Calculated properties

subsurface interstitial N under the Al-terminated Al3Ta(110) surface, 1.4 N atoms/nm², most stable site 2.15 to 5 Å deep | r2SCAN+rVV10 on rescaled rev-vdW-DF2 geometries (remark: the same calculation in rev-vdW-DF2 missed its lab check on pure metals) | E_abs = E(host + N) − E(host) − [E(NH3, gas) − 3/2 E(H2, gas)]: 1.37 eV | E_rel with respect to N_ads: 1.26 eV
alpha-Al2O3 [R-3c], Ta on Al's site, charge 0, spin 1, about C3 symmetry, nucleus: O with 3 Al at 1.81 to 1.97 Å and 1 Ta at 2.05 Å, 2.05 Å from the atom with the most spin, mean of 3 alike | r2SCAN on HSE06 geometries (remark: in a test radical the isotropic part was over 25% off the all-electron value) | isotropic ¹⁷O hyperfine constant A_iso: -2.69 MHz | uniaxial hyperfine constant b of the oxygen-17 nucleus (A∥ = a + 2b): 2.23 MHz